Calculated properties

Crystal & Symmetry & Case & Theory & Remark & Distance from Ag to O (the 5th nearest O) [Å] & Stretching force constant between Ag and O (the 5th nearest O) [eV/Å²] \\
\hline
ZnInGaO$_4$ & R3m, No. 160 & Ag-for-Zn substitution, ordered model, q = +1 & hybrid DFT (HSE06) & its small supercell probably lowers the symmetry & 2.18 & 3.0 \\